PBEsol run on LaCuF4 (space group P4/mmm) finished: density = 5.437 g/cm³, mean distance to the nearest neighbour = 2.400 Å, lattice constant a = 3.983 Å, lattice constant c = 5.362 Å, mean distance from the Cu site to its 8 nearest neighbours = 2.400 Å